## α-cristobalite SiO2(101) with 4.9 single silanols per nm², band of the Hf-O stretch of O bonded to Hf and Zn (mixed with the motion of the slab's own bonds; one mode per cell) at the reacting site after the step Hf-O-H* + ZnEt2 → Hf-O-ZnEt* + C2H6 (earlier: HfCl4 binds at O-H and loses Cl as HCl, then H2O replaces the grafted group's Cl with OH, releasing HCl (three times)), 1.6 nm² cell
r2SCAN+rVV10 results
remark: not checked against measurements; the product may have lower forms; less sure, as it couples to atoms that were held
per-cell infrared absorption intensity for light polarized normal to the surface: 15 km/mol